Simulation summary

GGA-PBEsol gives CaLaSe₂ (001) (I4₁/amd, No. 141) (17.8 Å slab) (remark: doubtful: the k-mesh, or the interpolation on it, may be too coarse) a N(E) within ~0.2 eV of EF of 0.343 states/eV per atom.

GGA-PBEsol gives LaAu₄AgGa₂ (112̄0) (R3̄m, No. 166) (6.7 Å slab) a N(E) within ~0.2 eV of EF of 0.406 states/eV per atom.

HSE12 gives LaIr₂Al₃ (110) (Cmcm, No. 63) (18.5 Å slab) a N(E) within ~0.2 eV of EF of 0.368 states/eV per atom.

r2SCAN+SOC gives La₃Zn₂ (I4/mmm, No. 139) a N(E) within ~0.2 eV of EF of 0.974 states/eV per atom.

rev-vdW-DF2 gives a nanosheet of HfTiS₂Se₂ (P2/m, No. 10) (2L) a N(E) within ~0.2 eV of EF of 0.133 states/eV per atom.

r2SCAN meta-GGA gives ScZrIn (P6₃/mmc, No. 194) (remark: doubtful: the cells may differ in a second way, such as a distortion that only some of them made, so their differences needn't come from the stated change) a N(E) within ~0.2 eV of EF of 1.343 states/eV per atom.

MVS predicts that WRu₂Si (P4/mmm, No. 123) has a N(E) within ~0.2 eV of EF of 0.525 states/eV per atom and a ⟨vF⟩ of 5.679 10⁵ m/s.

r2SCAN meta-GGA predicts that Co₂Cu₅ (100) (Immm, No. 71) (3.7 Å slab) has a N(E) within ~0.2 eV of EF of 0.413 states/eV per atom and a maximum local spin moment of 2.037 μB.

r2SCAN+SOC predicts that YIr₂GaSi (100) (P4/nmm, No. 129) (8.1 Å slab) has a N(E) within ~0.2 eV of EF of 0.591 states/eV per atom.

r2SCAN+SOC predicts that V₅Mo₄Rh (P4/mmm, No. 123) has a N(E) within ~0.2 eV of EF of 0.727 states/eV per atom.

GGA-PBEsol gives the (110) surface of Mg2ScPd (F-43m) (4.7 Å film) a N(E) within ~0.2 eV of EF of 1.133 states/eV per atom.

GGA-PBEsol predicts that SrAgCu₂Sb₂ (101̄0) (P3̄m1, No. 164) (7.6 Å slab) has a N(E) within ~0.2 eV of EF of 0.414 states/eV per atom.